rhombohedral PbCdS<sub>2</sub> (R-3m, #166) / PBE / theoretical density: 6.704 g/cm³ / mean nearest-neighbour distance: 2.829 Å / unit cell dimension a: 4.067 Å / c: 19.91 Å / average S-site bond length (6 nearest neighbors): 2.878 Å